Calculated properties

Al3Sc (space group Pm-3m), randomly distributed Mo_Sc substitutional defects, concentration 23% on the scandium sublattice, 5.8 per 100 sites overall by PBEsol -> atomic RMSD from ideal lattice sites 0.09 Å, maximum principal strain across cells, referenced to the volume-matched perfect crystal, with an uncertainty of up to 2 percentage points 0.6 %
W (space group Im-3m), randomly placed Zn atoms on W sites, 6.0 per 100 lattice sites by PBEsol -> atomic RMSD from ideal lattice sites 0.03 Å, maximum principal strain across cells, referenced to the volume-matched perfect crystal, with an uncertainty of up to 2 percentage points 0.1 %